Calculated properties

ThOsTa2O3 (Cmme) by DFT-r2SCAN => compression modulus 213 GPa
monoclinic WFeSi<sub>2</sub> (#4) by DFT-r2SCAN => formation energy per atom -0.14 eV/atom